With r2SCAN+rVV10, we obtain for the etch step *GaCl + *N + HF(g) + H2O(g) → *GaCl-F + *N-H + H2O(g) (HF splitting its H-F bond over GaCl and N, with H2O as the proton's relay) on GaN(0001), with three Cl for every four top Ga atoms (at a site where one N atom starts bonded to Ga at 1.93, Ga at 1.94, Ga at 1.95, Ga at 1.98 Å, 1.05 nm² cell) (remark: other bonds change too; the polar slab has an unscreened field) a zero-point-energy correction to the reactant co-adsorption energy before reaction of 0.17 eV.
With r2SCAN+rVV10, we obtain for the reaction O-AlCl2* + H2O + H2O → O-AlCl(OH)* + HCl + H2O (co-reactant's ligand exchange; following O-H* + AlCl3 → O-AlCl2* + HCl; the grafted Al is bonded to one O and one OH of the surface) on alpha-cristobalite SiO2 (101) surface, single silanol coverage 4.9 /nm² (surface supercell of 1.63 nm²) a zero-point correction to the co-adsorption energy of both molecules before reaction of 0.20 eV and a zero-point energy correction to the reaction energy from the separated reactants to the separated products of -0.06 eV.
Calculations on the etch step *In + *OH + HF(g) + NH3(g) → *In-F + H2O(g) + NH3(g) (HF turning OH into H2O, with NH3 as the proton's relay, with its F going to In) on OH-terminated a-InGaZnO4, 6.9 OH/nm² (cell area 1.16 nm²) with r2SCAN+rVV10 (remark: one patch of a glass that a learned potential made; the surface is metastable, as it has a lower form) yield a zero-point-energy correction to the reactant co-adsorption energy before reaction of 0.16 eV.